Task: estimate the DFT-HSE06 result for Ni substituting for Ge (site 1 of 2) in Pd2Ge [P31m] (1 in 9).
Answer: ΔE_sub 2.04 eV